At the DFT (PBEsol) level, pyrite-type MgTe2 (space group Pa-3) shows an effective mass of electrons of 0.41 m₀.
According to HSE06 hybrid DFT, Ba2FePtN (space group P4/mmm, tetragonal) (at 4 GPa) has a volume per atom of 22.7 Å3/atom.
According to rMS-RPBEl, AgNi3Al4 (space group P4/mmm) has a heat of formation of -0.52 eV/atom.
According to DFT (PBEsol), ordered Si0.125Ge0.875 (space group P-4m2, tetragonal) (-1.5% uniaxial strain along [001]) has a strain energy per atom of 1.506 meV atom⁻¹ and an axial stress under uniaxial loading (tensile positive) of -1.390 GPa.
At the HSE06 hybrid DFT level, Hf6InGaN (space group P3m1) shows a heat of formation of -0.55 eV/atom.
According to PET-OMAD-S+D3(BJ) (machine-learned potential), rubidium tetrachloroaurate (space group P2_1/c, monoclinic) (remark: without LO-TO splitting) has a highest Γ-point phonon frequency of 362 cm^-1.
At the HSE06 hybrid DFT level, trinickel boride (space group I-42m, tetragonal) shows a DOS within ~0.4 eV of E_F of 0.452 states/eV per atom.
At the vdW-DF-C09 level, tin selenide (space group P2_1/m, monoclinic) (-1% uniaxial strain along [100]) shows a calculated E_g of 0.51 eV. In the lab, unstrained SnSe (orthorhombic distorted rocksalt) shows a band gap of 0.9 eV.
According to LDA (VWN), WNi7 (space group Fm-3m) (+2.4% uniaxial strain along [111]) has a calculated E_g of 0.00 eV.
At the BLYP level, potassium magnesium phosphate (space group P2_1/c, monoclinic) shows a volume per atom of 15.7 Å3/atom.
At the DFT-LDA level, Co2Ga2Se5 (space group P-3m1, trigonal) shows a spin polarization around the Fermi energy of -17.14 % and a largest atomic spin magnetic moment of 0.537 μB.
According to r2SCAN meta-GGA, pyrite-type platinum pernitride (+0.8% biaxial strain in the (001) plane) has an effective mass of electrons of 0.53 m₀.
At the DFT (PBEsol) level, Ti4PdCu (space group P4/mmm, tetragonal) shows a volume per atom of 15.2 Å3/atom.
At the PBEsol+SOC level, FeSb2O6 (space group P-31m) shows a net spin moment of 0.45 μB per atom.
According to PET-OMat-S (machine-learned potential), HfZr6In (space group Amm2) (-1.6% uniaxial strain along [001]) has a volume per atom of 22.8 Å3/atom.
According to DFT (PBEsol), FePt5 (space group Cmmm, orthorhombic) (spins alternating (110) planes) has a volume per atom of 14.5 Å3/atom.
At the DFT-LDA level, Sc2HfO (space group P6_3/mmc, hexagonal) shows a heat of formation of -1.79 eV/atom.
According to optB88-vdW, Ti2NbMoS8 (space group Pmm2, orthorhombic) has a DOS within ~0.4 eV of E_F of 0.499 states/eV per atom.
At the DFT (PBEsol) level, silver gallium sulfide (space group I-42d, tetragonal) (on the lattice of AgGaSe2) shows an effective mass of electrons of 0.09 m₀.
At the PET-OMAD-S (machine-learned potential) level, VZrInAl (space group P4mm, tetragonal) (remark: without LO-TO splitting) shows a highest Γ-point phonon frequency of 326 cm^-1.
At the PBE0 level, F (space group Fmmm) (at 2 GPa) shows a calculated minimum direct band gap of 6.413 eV.
According to HISS, C6H10Cl4N4Pt (space group P-1, triclinic) (at 2 GPa) has a calculated minimum direct band gap of 4.877 eV.
According to PBEsol+SOC, VAsSiO (space group Pmma) has a net spin moment of 0.33 μB per atom.
According to r2SCAN meta-GGA, PdCu4Ag (space group F-43m, cubic) has an a-axis lattice constant of 6.802 angstrom, a theoretical density of 9.888 g/cm^3 and a nearest-neighbor distance averaged over all atoms of 2.542 angstrom.
At the PET-OMat-S+D3(BJ) (machine-learned potential) level, H5NCl2 (space group Imm2) (+5.4% shear strain between [010] and [001]) shows a strain energy per atom of 0.255 meV atom⁻¹ and a shear stress of 0.113 GPa.
At the r2SCAN+rVV10 level, lead metastannate (space group C2/m, monoclinic) (+1.5% biaxial strain in the (001) plane) shows a strain energy per atom of 3.920 meV atom⁻¹ and a ⟨σ_∥⟩ (tension positive) of 2.914 GPa.
At the MACE-MPA-0 (machine-learned potential) level, Nb4Fe2NiPtSn4 (space group I-4, tetragonal) shows a Voigt–Reuss–Hill shear modulus of 70.11 GPa, a VRH Young's modulus of 185.7 GPa, an elastic stiffness constant C11 of 265.3 GPa, an elastic stiffness constant C12 of 130.2 GPa, an elastic stiffness constant C13 of 127.5 GPa and an elastic stiffness constant C33 of 282.5 GPa.
According to PET-MAD-S 1.6 (machine-learned potential), Cs3RbCl4 (space group Im-3m) (remark: without LO-TO splitting) has a highest Γ-point phonon frequency of 128 cm^-1.
According to r2SCAN meta-GGA, Sc3CoAg2 (space group Cmmm, orthorhombic) (-1.2% biaxial strain in the (001) plane) has a longest Sc–neighbour distance in the first coordination sphere of 3.703 angstrom and a (001) out-of-plane strain of 1.672 %.
According to r2SCAN meta-GGA, Rb2GeBr3Cl2I (space group P1) (Cm order with 40% unlike pairs) has a median of the optical transition energies of 7.864 eV.
At the r2SCAN meta-GGA level, Ru2NiSnSi2 (space group P4/mmm, tetragonal) shows an elastic stiffness constant C33 of 299.8 GPa, an elastic stiffness constant C44 of 44.90 GPa, a VRH Poisson's ratio of 0.365, a polycrystalline longitudinal sound velocity of 5.583 km/s, a polycrystalline shear wave velocity of 2.573 km/s and a Debye temperature (elastic) of 362.9 K.
At the r2SCAN+D3(BJ) level, C44H34N2S6 (space group P-1, triclinic) shows a calculated minimum direct band gap of 0.165 eV.